Calculated properties

At the ωB97M-V/SMD//B3LYP-D4 level, INT2 for Ga–P cleavage by HF in the GaP cluster model Ga(OH)<sub>2</sub>(H<sub>2</sub>O)-PH<sub>2</sub> in aqueous solution (6 further explicit waters, etchant at 1 mol/L, a path on which the metal first binds the new group; at this point: with the bond whole and a new group other than water on the metal) shows a Ga-P Wiberg bond order (bond to the leaving group) of 0.43, an intrinsic atomic orbital charge on the central Ga of 1.25 e, an intrinsic atomic orbital charge on the leaving P of 0.22 e and a Ga-F Wiberg bond order (new bond) of 0.45. At the ωB97M-V/SMD//B3LYP-D4 level, the second transition state in the aqueous cleavage of the Ga-P bond of Ga(OH)2(H2O)-PH2 (a cluster model of GaP) by acid hydrolysis with H3O⁺ (3 further explicit waters, etchant at 1 mol/L, hydrolysis; at this point: Ga-P breaks) shows a Ga-P Wiberg bond order (bond to the leaving group) of 0.16, an intrinsic atomic orbital charge on the central Ga of 1.37 e and an intrinsic atomic orbital charge on the leaving P of 0.10 e. At the ωB97M-V/SMD//B3LYP-D4 level, the second intermediate in the aqueous oxidation of the Ga-P bond of Ga(OH)2(H2O)-PH2 (a cluster model of GaP) by HO2⁻ (3 further explicit waters, etchant at 1 mol/L, multistep oxidation; at this point: with the bond whole and no new group other than water on the metal after the oxidant has split) shows a Ga-P Wiberg bond order (bond to the leaving group) of 0.72, an intrinsic atomic orbital charge on the central Ga of 1.12 e and an intrinsic atomic orbital charge on the leaving P of 0.89 e. According to ωB97M-V/SMD//B3LYP-D4, the first intermediate species in the mechanism by which HF<sub>2</sub>⁻ splits the Ga–P linkage of Ga(OH)<sub>2</sub>(H<sub>2</sub>O)–PH<sub>2</sub> (a molecular cluster model of GaP) in water (3 further explicit waters, etchant at 1 mol/L, a path on which the metal first binds the new group; at this point: with the bond whole and a new group other than water on the metal) has a Ga-P Wiberg bond order (bond to the leaving group) of 0.95, an intrinsic atomic orbital charge on the central Ga of 1.14 e, an intrinsic atomic orbital charge on the leaving P of -0.21 e and a Ga-F Wiberg bond order (new bond) of 0.53.